Within DFT (PBEsol), Cs<sub>2</sub>SnBr<sub>3</sub>Cl<sub>3</sub> (Fmm2, no. 42) is found to have a mean Br NN distance of 2.612 Å.

Within PBE+D3(BJ), NbBr4 (C2/m) is found to have a mean Br NN distance of 2.553 Å.

Within PBE+D3(BJ), ordered Hf<sub>0.5</sub>Ti<sub>0.5</sub>Br<sub>4</sub> (P2, no. 3) is found to have a mean Br NN distance of 2.500 Å.

ordered CsPbBr<sub>0.25</sub>Cl<sub>2.75</sub> (Pm, no. 6) was studied in DFT (PBEsol), where its mean Br NN distance equals 2.992 Å and its mean Cl NN distance equals 2.835 Å.

Within PBE+D3(BJ), ordered ZrBr<sub>1.5</sub>Cl<sub>2.5</sub> (P1, no. 1) is found to have a mean Br NN distance of 2.533 Å.